Computed values

MACE-MPA-0 (machine-learned potential) run on Pd8Au3 [C2/m], Pt substituting for Au (next to 12 Pd), 1 in 9 finished: substitution energy = 0.13 eV